First-principles data

Within r2SCAN+U shifted to the HSE06 gap, Zn2V3O8 [C2/m] is found to have a refractive index at long wavelengths of 2.30, an electronic permittivity of 5.28, a refractive index at 589 nm of 2.43, a birefringence at long wavelengths of 0.348, a birefringence at 589 nm of 0.443 and an onset of direct absorption at 1 per μm of 2.65 eV.

Within DFT (r2SCAN), Sr$_{3}$Ni$_{2}$As$_{4}$ [#12] is found to have a colour CIELAB (L*) of 72, a colour CIELAB (a*) of 0.00, a colour CIELAB (b*) of 5 and a colour CIELAB (C*) of 5.

Within DFT (r2SCAN), Sc$_{11}$Ru$_{4}$ [#225] is found to have a colour CIELAB (L*) of 77, a colour CIELAB (a*) of -1, a colour CIELAB (b*) of -1 and a colour CIELAB (C*) of 1.

C$_{4}$H$_{10}$Cl$_{4}$HfSe$_{2}$ [#4] was studied in r2SCAN+rVV10, where its distance to the next valence band equals 0.13 eV.